Simulation summary

compound	symmetry	case	functional	work function [eV]
(1 1 0)-oriented Sc3Ni2Ga surface	P4/mmm, tetragonal	11.2 Å thick	HISS	3.59